Simulation summary

Formula	Space group	Functional	Result	experiment
SrGe₂F₆	C2/m	r2SCAN+rVV10	shear modulus 15.4 GPa; Young's modulus 40.5 GPa; Poisson ratio 0.32; density 4.00 g/cm³; hydrostatic bulk modulus 34.6 GPa; universal anisotropy index 4.4	-
monoclinic 1T'-tungsten ditelluride	-	r2SCAN+rVV10	formation energy -0.12 eV per atom	WTe2 (Pmn21): formation enthalpy = -38 kJ/mol (single crystal, 298.15 K, fluorine combustion calorimetry)
RuMn₃La₄Si₄	P4̄m2	r2SCAN	mean Bader charge (La) 1.17 e; mean Bader charge (Mn) 0.34 e; mean Bader charge (Ru) -0.98 e; mean Bader charge (Si) -1.18 e	-
Sr2Pt6SiP	R-3m	r2SCAN	mean Bader basin volume (Sr) 18.5 Å³; mean Bader basin volume (Pt) 23.0 Å³; mean Bader basin volume (Si) 9.4 Å³; mean Bader basin volume (P) 13.1 Å³	-
Ti3Zn2Ga4	C2/m	r2SCAN	states at the Fermi level per eV per atom of its element (Ti 3d) 0.78; states at the Fermi level per eV per atom of its element (Zn 3d) 0.014; states at the Fermi level per eV per atom of its element (Ga 4s) 0.010; states at the Fermi level per eV per atom of its element (Ga 4p) 0.094	-
BiSn₅Au₄	Immm	r2SCAN	nearest neighbours (Au–Sn) 2.74 Å; nearest neighbours (Au–Bi) 2.93 Å	-
La10Ga3Bi3	P-62m	r2SCAN	quadrupole coupling size (Bi) 232 MHz; highest NQR line (Bi) 38.0 MHz	-
TiK₄O₄	P1̄	r2SCAN	electrons per atom (filled shells, K 3p) 6.0; band centre from the valence band top (filled shells, K 3p) -12.29 eV; electrons per atom (filled shells, Ti 3d) 2.1; band centre from the valence band top (filled shells, Ti 3d) -1.63 eV; electrons per atom (filled shells, O 2p) 5.1; band centre from the valence band top (filled shells, O 2p) -1.01 eV	-
xieite (iron chromite)	-	r2SCAN+U shifted to the HSE06 gap	computed onset above band gap 0.63 eV; onset of direct absorption at 10 per μm 3.92 eV; direct absorption at 589 nm 0.00 per μm; efficiency of an ideal solar cell 0.5 μm thick by direct absorption 3.1 %	-
Au₂AgRhSr₈	P2/m	r2SCAN	states at the Fermi level per eV per atom of its element (Sr 4d) 0.52; states at the Fermi level per eV per atom of its element (Rh 4d) 0.14; states at the Fermi level per eV per atom of its element (Ag 4d) 0.011; states at the Fermi level per eV per atom of its element (Au 5d) 0.020	-
Ce2U2O7	Fd-3m	HSE06	computed least direct gap 0.64 eV	-
Re2N	P63/mmc	r2SCAN	elastic constant (C11) 681 GPa; elastic constant (C12) 222 GPa; elastic constant (C13) 296 GPa; elastic constant (C33) 830 GPa; elastic constant (C44) 185 GPa	-
Ga₂IrSc₈	C2/m	r2SCAN	states at the Fermi level per eV per atom of its element (Sc 3d) 0.49; states at the Fermi level per eV per atom of its element (Ir 5d) 0.099; states at the Fermi level per eV per atom of its element (Ga 4s) 0.010; states at the Fermi level per eV per atom of its element (Ga 4p) 0.11	-
Bi₃CuLa₅	P6₃/mcm	r2SCAN+rVV10	magnetisation 0.11 T; spin polarisation at Fermi level 4 %	-
C₁₂H₁₃N₃O	P1̄	r2SCAN+SOC	valence spin splitting 0.00 meV; valence spin splitting coefficient α 0.00 eV Å; conduction spin splitting 0.00 meV; conduction spin splitting coefficient α 0.00 eV Å	-
Sn₂Al₂Y	Cmcm	r2SCAN	interband ε2 (3 eV) 14; interband ε2 (5 eV) 4.8	-
Ni₅MgB₂	Immm	r2SCAN	permittivity at 633 nm (ε1) -10; permittivity at 633 nm (ε2) 19	-
AuCs₃Cl₂	Immm	r2SCAN+rVV10	mean electron effective mass 1.10 electron masses	-
HfCu₂Bi₂O₄S₂	I4/mmm	r2SCAN	elastic constant (C11) 229 GPa; elastic constant (C12) 120 GPa; elastic constant (C13) 72.2 GPa; elastic constant (C33) 165 GPa; elastic constant (C44) 39.9 GPa; elastic constant (C66) 97.2 GPa	-
HfIrPdGa	I-4m2	r2SCAN	states at Fermi level with spin-orbit coupling 0.16 per eV per atom	-
Li2SrMgCl6	R3	r2SCAN	distance to the next valence band 0.00 eV	-
Ni₂AgI₆	P3̄1m	HSE06	sizes of the largest moments within atomic spheres (Ni) 1.55 μB; sizes of the largest moments within atomic spheres (Ag) 0.10 μB	-
Gd₃LaO₄Br₄	Amm2	r2SCAN+rVV10	electrons per atom (filled shells, La 5d) 1.2; band centre from the valence band top (filled shells, La 5d) -2.33 eV; electrons per atom (filled shells, La 4f) 0.2; band centre from the valence band top (filled shells, La 4f) -1.37 eV; electrons per atom (filled shells, Gd 5d) 1.2; band centre from the valence band top (filled shells, Gd 5d) -2.32 eV	-
ZnAgPdCa	R3m	r2SCAN	resistivity times mean free path along worst axis 18.3 ×10⁻¹⁶ Ω m²	-
PtPdNiCr	I4̄m2	r2SCAN	states at Fermi level with spin-orbit coupling 0.90 per eV per atom	-
C₆H₄Cl₈N₂P₄	P2₁/c	r2SCAN+SOC	valence spin splitting 0.00 meV; valence spin splitting coefficient α 0.00 eV Å; conduction spin splitting 0.00 meV; conduction spin splitting coefficient α 0.00 eV Å	-
Na2ThNpN4	P2/m	r2SCAN	nearest neighbours (Np–N) 2.08 Å; nearest neighbours (Th–N) 2.42 Å; nearest neighbours (Na–N) 2.62 Å	-
PtRhTa₂	P4/mmm	r2SCAN	interband ε2 (0.5 eV) 21; interband ε2 (0.75 eV) 15; interband ε2 (1 eV) 20; interband ε2 (1.25 eV) 20; interband ε2 (1.5 eV) 22; interband ε2 (2 eV) 32	-
FeGdB₄	Pbam	r2SCAN	nearest neighbours (B–B) 1.70 Å; nearest neighbours (Fe–B) 2.25 Å; nearest neighbours (Gd–B) 2.61 Å	-
Zn₂Rh₄FeTi	P4/mmm	r2SCAN	field gradient Vzz (Ti) -0.09 ×10²¹ V/m²; field gradient's asymmetry (Ti) 0.00; quadrupole coupling size (Ti) 0.544 MHz; highest NQR line (Ti) 0.117 MHz; field gradient Vzz (Fe) 0.29 ×10²¹ V/m²; field gradient's asymmetry (Fe) 0.00	-
Al₄AuYSi₂	R3̄m	r2SCAN	permittivity at 633 nm (ε1) 14; permittivity at 633 nm (ε2) 20	-
PdNiLaP₂	P4/nmm	r2SCAN	unscreened plasma energy of free electrons 3.54 eV; least unscreened plasma energy over polarisations 2.70 eV; lowest plasmon 16.30 eV; sunlight absorbed by an opaque piece 48 %; daylight through a 10 nm film 33 %; width of hyperbolic range 0.00 eV	-